Calculated properties

At the DFT (LDA) level, layered hexagonal GaN co-doped with 25 cat% Zn and 8.33 cat% W, held flat (stress-free, one quasi-random Ga32Zn12W4N48 cell) (remark: not checked against measurements) shows a unit-cell parameter a of 3.308 Å and a lattice parameter c of 4.706 Å.
According to r2SCAN+rVV10, a top Ni atom (originally bonded to 5 F) carrying 2 PMe3 on NiF2(110) (1.20 nm² cell) has a Bader charge q of the nickel atom of 0.76 e, a total Bader charge on the ligands of 0.94 e, a displacement of the Ni atom away from the surface of 1.56 Å, a minimum Ni-surface bond length of 1.98 Å and a CN of Ni to the surface (remaining bonds, excluding ligands) of 2.
At the binary-encounter-Bethe (BEB) theory on G0W0 levels//ωB97X-D3(BJ) level, gaseous SbFBr (name: bromofluoroantimony) (remark: not checked against measurements) shows an E(σ_max) for electron-impact ionization of 66 eV.
According to HSE06 on r2SCAN+rVV10 geometries, polar orthorhombic (Pca21) HfO₂ with Si on 6.25% of the cation sites and Sn on 6.25% of the cation sites (stress-free, one quasi-random Hf28Si2Sn2O64 cell, uniform polarization reversal with the polar and spacer layers swapping roles) (remark: the polar phase is strongly distorted) has a theoretical band gap (at the transition state) of 5.99 eV.
According to DFT-r2SCAN, indium incorporated on the titanium sublattice in orthorhombic titanium monosilicide (space group Pnma) (remark: not checked against measurements) has a heat of solution of indium (references: bulk In and bulk Ti) of 4.28 eV.
According to rev-vdW-DF2, an ordered monolayer of the thiol C10H5F17S (R-SH → RS* + ½ H2, R = 1H,1H,2H,2H-perfluorodecyl) on bare (111)-oriented rhodium surface (2.3 molecules per nm², 1 per cell) has a no. of gauche bonds in tails of 0 per cell, a number of adsorbate–surface bonds averaged over the molecules of 3 per molecule and an average S(molecule)–Rh(surface) bond distance of 2.48 Å.
According to DFT-PBEsol, Ag randomly substituted for Al in cubic scandium trialuminide (space group Pm-3m) (2.9 per 100 lattice sites, or 4% of the Al sites) has a volumetric mass density of 3.32 g/cm3 and a volume change relative to the perfect crystal with the same number of lattice sites (uncertainty at least 0.5 percentage points) of 0.0 %.
According to binary-encounter-Bethe (BEB) theory on G0W0 levels//ωB97X-D3(BJ), gaseous SbFBr2 (name: dibromofluoroantimony) (remark: not checked against measurements) has a total electron impact ionisation cross-section at 12 eV of 0.550 Å², a total electron impact ionisation cross-section at 15 eV of 2.59 Å², a total electron impact ionisation cross-section at 20 eV of 5.87 Å², a total electron impact ionisation cross-section at 30 eV of 10.0 Å², a total electron impact ionisation cross-section at 50 eV of 13.0 Å² and a total electron impact ionisation cross-section at 70 eV of 13.4 Å².
At the r2SCAN+rVV10 level, the reaction La* + F* + Htfac(g) → La(tfac)* + HF(g) (tfac = trifluoroacetylacetonate) at a top La atom (originally bonded to 9 F) on LaF₃ (0001) surface (1.33 nm² cell) (remark: not checked against measurements) shows a reaction energy of the ligand's uptake of -0.22 eV.
According to DFT-HSE06, the carbon–carbon complex (Cᵢ–Cᵢ) in 4H-silicon carbide (space group P6₃mc) (in its lowest form at each charge) (remark: not checked against measurements) has an ε(+2/+1) − E_VBM at ΔV/V = -1.5% (hydrostatic) of 0.309 eV, an ε(+2/+1) − E_VBM at ΔV/V = +1.5% (hydrostatic) of 0.271 eV, a CTL (+2/+1) referenced to the valence band edge, -2% in-plane biaxial strain on (001) of 0.305 eV, a CTL (+2/+1) referenced to the valence band edge, +2% in-plane biaxial strain on (001) of 0.125 eV, an ε(+2/+1) − E_VBM for the lowest-energy orientation under [100] uniaxial stress at -1% strain of 0.200 eV and an ε(+2/+1) − E_VBM for the lowest-energy orientation under [100] uniaxial stress at +1% strain of 0.219 eV.
According to rev-vdW-DF2, the band of the symmetric Si-H stretch of SiH2 bonded to two Si (one mode per cell) at the reacting site after the step Si2H6(g) → Si2H5* + H* (at two neighbouring top atoms (bare Si and bare Si)) on otherwise H-saturated Si(111) surface (1.2 nm² cell) (remark: the product may have lower forms) has a harmonic frequency ω of 2103 cm-1.
According to transition-state theory on HSE06-D3(BJ)//r2SCAN+rVV10, the etch step (*N)2GeF2 + HF(g) → (*N)GeF3···*NH (HF adding across the Ge-N back bond; once the site has reacted with 1 HF; Ge in place of the reacting Si atom; the site also has a dative bond to *NH2) on β-phase Si₃N₄(0001) with mixed surface termination, 6.0 NH₂ plus 6.0 NH per nm² (1.50 nm² cell) (remark: r2SCAN+rVV10 missed its lab check on barriers) has a log10 of the rate per empty site in s⁻¹ for gas-phase reactant at 1 Torr crossing the barrier at 250 °C of 2.2, a log10 of the rate per empty site in s⁻¹ for gas-phase reactant at 1 Torr crossing the barrier at 600 °C of 2.1, a base-10 logarithm of the forward rate constant in s⁻¹ at 25 °C, with the adsorbed state as the initial state of -1.4, a base-10 logarithm of the forward rate constant in s⁻¹ at 250 °C, with the adsorbed state as the initial state of 4.5 and a base-10 logarithm of the forward rate constant in s⁻¹ at 600 °C, with the adsorbed state as the initial state of 7.6.